PBEsol predicts that Mg2Mn3O8 in C2/m has an average distance from the Mg site to its 5 nearest neighbors of 2.101 Å.